Simulation summary

rev-vdW-DF2 gives CHCHCCH(ads) → C2H2(ads) + CHC(ads) on NiAl(100) with Al termination a C-C distance in the transition state (breaking bond) of 2.07 Å, a magnitude of the transition state's imaginary frequency (rigid slab) of 386 cm-1, a net Bader charge on the adsorbate in the transition state of -3.90 e and a zero-point correction to the forward barrier of -0.08 eV. rev-vdW-DF2 gives CH2CO* dissociation into CH2* and CO* on Ir(100) a C-C distance in the transition state (breaking bond) of 1.65 Å, a magnitude of the transition state's imaginary frequency (rigid slab) of 201 cm-1, a net Bader charge on the adsorbate in the transition state of -0.23 e and a zero-point correction to the forward barrier of -0.06 eV. rev-vdW-DF2 predicts that the reaction C2* → 2 C* on Rh(100) has a C-C distance in the transition state (breaking bond) of 1.80 Å, a magnitude of the transition state's imaginary frequency (rigid slab) of 285 cm-1, a net Bader charge on the adsorbate in the transition state of -0.73 e and a zero-point correction to the forward barrier of -0.04 eV. rev-vdW-DF2 gives the reaction C2H2* → 2 CH* on Al/Co-terminated CoAl(110) precovered with 4.4 AlCl per nm² (0.91 nm² cell) (remark: the barrier may be too high, as the path starts above the reactants' lowest state) a C-C distance in the transition state (breaking bond) of 2.12 Å, a magnitude of the transition state's imaginary frequency (rigid slab) of 300 cm-1, a net Bader charge on the adsorbate in the transition state of -1.98 e and a zero-point correction to the forward barrier of -0.07 eV.